First-principles data

- monoclinic SrCa3Ge4O12 (Pm): PBEsol direction-averaged hole mass m_h (harmonic mean) 1.936 mₑ
- tetragonal Na2InBO4 (I-4): PBEsol (remark: doubtful) direction-averaged hole mass m_h (harmonic mean) 2.962 mₑ
- tetragonal Ba4Bi2S (barium bismuth sulfide) (I4/mmm): mBEEF direction-averaged hole mass m_h (harmonic mean) 0.474 mₑ
- rhombohedral MgB2GeO6 (R-3), +3% shear deformation between [1-100] and [0001]: PBEsol direction-averaged hole mass m_h (harmonic mean) 1.478 mₑ, strain energy 1.735 meV/atom, shearing stress 2.135 GPa
- tetragonal C4H12Cl2CoN20 (P4nc), at 4 gigapascals: r2SCAN (remark: doubtful) direction-averaged hole mass m_h (harmonic mean) 1.265 mₑ
- orthorhombic C2N2S (Pbca), (100)-plane biaxial strain: +3%, cell clamped out of plane: r²SCAN+D3(BJ)-ATM direction-averaged hole mass m_h (harmonic mean) 5.131 mₑ, strain energy 2.110 meV/atom, direction-averaged in-plane stress σ_ip (positive for tension) 0.584 GPa
- monoclinic Pb2CPNIBr (Pm): GLLB-SC direction-averaged hole mass m_h (harmonic mean) 0.852 mₑ
- AlN (F-43m), +1.5% shear strain between [110] and [001]: LDA direction-averaged hole mass m_h (harmonic mean) 0.666 mₑ, strain energy 1.356 meV/atom, shearing stress 2.824 GPa
- wurtzite GaP, +3.38% shear deformation between [1-100] and [11-20]: PBEsol+D3 direction-averaged hole mass m_h (harmonic mean) 0.257 mₑ, strain energy 3.672 meV/atom, shearing stress 1.712 GPa [experiment: unstrained GaP (cubic, F-43m): hole mass 0.6 m_e]
- monoclinic Y2ZnSnN4 (yttrium zinc tin nitride) (Pm): HSE06 (remark: doubtful) direction-averaged hole mass m_h (harmonic mean) 1.287 mₑ
- C3H20N4Se10 (Fmm2): LDA (remark: doubtful) direction-averaged hole mass m_h (harmonic mean) 3.849 mₑ
- rhombohedral AlH3 (aluminum hydride) (R-3c), at 10 gigapascals: WC direction-averaged hole mass m_h (harmonic mean) 0.737 mₑ
- trigonal PbZn2SeTe2 (P3m1): PBEsol direction-averaged hole mass m_h (harmonic mean) 0.356 mₑ
- monoclinic AsS3F (Pc): GLLB-SC direction-averaged hole mass m_h (harmonic mean) 0.923 mₑ
- cubic BeTe (beryllium telluride) (F-43m): HLE17 direction-averaged hole mass m_h (harmonic mean) 0.344 mₑ
- rhombohedral In6WO12 (indium tungsten oxide) (R-3), +1.8% shear deformation between [1-100] and [0001]: r2SCAN direction-averaged hole mass m_h (harmonic mean) 2.960 mₑ, strain energy 1.015 meV/atom, shearing stress 1.461 GPa
- Sn4H8N2S2 (C2/c), +2% biaxial strain in the (001) plane: rVV10 direction-averaged hole mass m_h (harmonic mean) 2.408 mₑ, strain energy 1.016 meV/atom, direction-averaged in-plane stress σ_ip (positive for tension) 0.461 GPa
- triclinic C20H16Br2 (P-1): rVV10 (remark: doubtful) direction-averaged hole mass m_h (harmonic mean) 3.878 mₑ
- Tl2HfCl4Br2 (C2/m): r2SCAN direction-averaged hole mass m_h (harmonic mean) 1.429 mₑ
- rhombohedral KTlI2 (potassium thallium iodide) (R-3m), at 4 gigapascals: GLLB-SC direction-averaged hole mass m_h (harmonic mean) 0.734 mₑ
- Sr3N2 (C2/m), +3% uniaxial strain along [100]: PBEsol direction-averaged hole mass m_h (harmonic mean) 1.407 mₑ, strain energy 1.706 meV/atom, uniaxial tensile stress (negative in compression) 0.850 GPa
- alpha-Zn2V2O7, at 4.5 gigapascals: vdW-DF-cx direction-averaged hole mass m_h (harmonic mean) 2.342 mₑ
- scheelite LaNbO4: HSE06 (remark: doubtful) direction-averaged hole mass m_h (harmonic mean) 2.112 mₑ
- orthorhombic Ca4HgTe4S (Immm): PBEsol (remark: doubtful: the gap is so narrow that the bands may be inverted) direction-averaged hole mass m_h (harmonic mean) 0.327 mₑ